Computed values

| Compound | Symmetry | Functional | Permittivity at 633 nm (ε1) | Permittivity at 633 nm (ε2) |
|---|---|---|---|---|
| MgPdSn$_{3}$ | C2/m, monoclinic | r²SCAN | -11 | 32 |